According to DFT (PBEsol), Hf₂Zr₂TiN₅ [R3̄m] has an electronic density of states near the Fermi level (within about 0.2 eV) of 0.363 states/eV per atom.